Task: estimate the r2SCAN+rVV10 result for an A-type dysprosium(III) oxide(01-11) slab.
Answer: γ_surf 1.29 J/m^2

Q: What does r²SCAN give for the (0001) surface of Ge5Te6 (R-3m)?
A: The γ_surf is 0.06 J/m^2.

Task: estimate the r2SCAN+rVV10 result for an In2Ba4Te2S5(100) slab (P4/mbm, No. 127).
Answer: γ_surf 0.59 J/m^2

Task: estimate the r²SCAN result for an AgBaAs(11-24) slab (P6_3/mmc, No. 194).
Answer: γ_surf 0.67 J/m^2

Q: What does r2SCAN+rVV10 give for a double perovskite bismuth nickel manganese oxide(11-1) slab (P2_1/c, No. 14)?
A: The γ_surf is 1.26 J/m^2.

Task: estimate the PBEsol result for a Ti6C5(01-13) slab (P-3m1, No. 164).
Answer: γ_surf 2.12 J/m^2

Q: What does r2SCAN+rVV10 give for an In2Ni2Sc(11-20) slab (P-3m1, No. 164) (no spin)?
A: The γ_surf is 1.51 J/m^2.

Task: estimate the r2SCAN+rVV10 result for a Sb3TeSe2(0001) slab (P-3m1, No. 164).
Answer: γ_surf 0.17 J/m^2